DFT results

* Zr₂SnPtSe₄Te₄ [Cm, No. 8]: SevenNet-l3i5 (machine-learned potential) (remark: doubtful: it includes the strain energy of another functional's geometry) ΔE_mix vs. Pm ZrPtSe₂Te₂ and Pm ZrSnSe₂Te₂ 19.77 meV/atom